Simulation summary

At the PET-OMat-S (machine-learned potential) level, CsCaMnCl6 [C2, #5] shows a cell volume per atom of 34 Å3/atom.
At the DFT-PBEsol level, Ca2AuGa [Fm-3m, #225] shows a cell volume per atom of 23 Å3/atom.
According to rev-vdW-DF2, ZrSHCl [R3m, #160] has a cell volume per atom of 17 Å3/atom.
At the MACE-MPA-0 (machine-learned potential) level, ordered Ta0.5Nb1.5O5 [Pm, #6] shows a cell volume per atom of 18 Å3/atom.